Computed values

Formula, Space group, System, Theory, Result
ScCu4Ga, Cmmm, -, r²SCAN, volume 14.1 Å³/atom
PdNi2Ga, P4/mmm, -, GGA-PBEsol, longitudinal speed of sound in a polycrystal 5.467 km/s; transverse speed of sound in a polycrystal 2.753 km/s; elastic Debye temperature 399.4 K
Co4Al3Ge, P4/mmm, "-3% biaxial strain in the (001) plane, other dimensions held", optB86b-vdW, density of states within about 0.2 eV of the Fermi level 0.491 states/eV per atom; spin polarisation near the Fermi level 11.70 %; largest spin moment on one atom 0.484 μB
ordered In0.2Ga0.8As0.4Sb0.6, R3m, -1.5% uniaxial strain along [0001], r²SCAN, "density of states within about 0.2 eV of the Fermi level 0.027 states/eV per atom; energy relative to the unstrained cell 2.096 meV/atom; uniaxial stress, positive in tension -1.620 GPa"